r2SCAN meta-GGA predicts that Br<sub>4</sub>Cl<sub>6</sub>Cs<sub>2</sub>Mg<sub>3</sub>Rb<sub>2</sub> in Cmce has a volume per atom of 30.8 Å³/atom.
r2SCAN meta-GGA predicts that K<sub>2</sub>SnTe<sub>5</sub> in I4/mcm has a volume per atom of 35.8 Å³/atom.
r2SCAN meta-GGA gives Al<sub>3</sub>CCaN<sub>3</sub>OSi in R3m a volume per atom of 11.1 Å³/atom.
r2SCAN+rVV10 predicts that ZnSnSb2 in I-42d has a volume per atom of 31.1 Å³/atom.
r2SCAN meta-GGA gives CaF<sub>3</sub>Tl in R3c a volume per atom of 17.5 Å³/atom.
HSE06 hybrid DFT gives AlAs<sub>3</sub>AuLi<sub>3</sub>Zn in C222<sub>1</sub> a volume per atom of 17.7 Å³/atom.
r2SCAN meta-GGA gives K2Cu3(SeO3)4 in P-1 a volume per atom of 16.1 Å³/atom.
r2SCAN+U predicts that BiNa<sub>2</sub>Ni<sub>2</sub>O<sub>12</sub>V<sub>3</sub> in I4<sub>1</sub>/acd has a volume per atom of 11.9 Å³/atom.